{"formula": "rhombohedral V₂Os₃Si₂", "sg": "R3m", "case": "Os-189 Mossbauer data", "xc": "r2SCAN", "average Mössbauer isomer shift with respect to the iridium-189 source [mm/s]": -0.29}
{"formula": "U3NpOs2", "sg": "Cm", "case": "189Os Mössbauer spectrum", "xc": "r2SCAN", "average Mössbauer isomer shift with respect to the iridium-189 source [mm/s]": -0.94}
{"formula": "hexagonal ZrOs₂", "sg": "P6₃/mmc", "case": "Os-189 Mossbauer data", "xc": "r2SCAN", "average Mössbauer isomer shift with respect to the iridium-189 source [mm/s]": -1.35}
{"formula": "monoclinic W₂Ru₃Os₃", "sg": "Pm", "case": "Os-189 Mossbauer data", "xc": "r2SCAN", "average Mössbauer isomer shift with respect to the iridium-189 source [mm/s]": -1.00}
{"formula": "hexagonal LuOs₂", "sg": "P6₃/mmc", "case": "Os-189 Mossbauer data", "xc": "r2SCAN", "average Mössbauer isomer shift with respect to the iridium-189 source [mm/s]": -1.36}
{"formula": "orthorhombic ScOsGe₂", "sg": "Pbam", "case": "Os-189 Mossbauer data", "xc": "r2SCAN", "average Mössbauer isomer shift with respect to the iridium-189 source [mm/s]": 0.53}
{"formula": "orthorhombic Sc₂Os₅B₄", "sg": "Pbam", "case": "Os-189 Mossbauer data", "xc": "r2SCAN", "average Mössbauer isomer shift with respect to the iridium-189 source [mm/s]": 0.27}
{"formula": "ScOs2", "sg": "P63/mmc", "case": "189Os Mössbauer spectrum", "xc": "r2SCAN", "average Mössbauer isomer shift with respect to the iridium-189 source [mm/s]": -1.49}
{"formula": "tetragonal Os₃AlSi₂", "sg": "P4/mmm", "case": "Os-189 Mossbauer data", "xc": "r2SCAN", "average Mössbauer isomer shift with respect to the iridium-189 source [mm/s]": 0.61}
{"formula": "Os2O3F7", "sg": "P21/c", "case": "189Os Mössbauer spectrum", "xc": "r²SCAN+rVV10", "average Mössbauer isomer shift with respect to the iridium-189 source [mm/s]": -1.35}
{"formula": "Ba4ZrOs3O12", "sg": "R-3m", "case": "189Os Mössbauer spectrum", "xc": "r2SCAN", "average Mössbauer isomer shift with respect to the iridium-189 source [mm/s]": 0.80}
{"formula": "C14 TmOs₂", "case": "Os-189 Mossbauer data", "xc": "r2SCAN", "average Mössbauer isomer shift with respect to the iridium-189 source [mm/s]": -1.40}
{"formula": "monoclinic Eu₂Os₃B₅", "sg": "C2", "case": "Os-189 Mossbauer data", "xc": "r2SCAN", "average Mössbauer isomer shift with respect to the iridium-189 source [mm/s]": -0.53}